## LaCe2In2 (space group Imm2)
DFT (PBEsol) results
average distance from Ce to its 9 nearest neighbors: 3.282 angstrom